DFT results

RbPbTiTaS6 (space group #11) was studied in HSE06 hybrid DFT, where its calculated E_g equals 1.13 eV.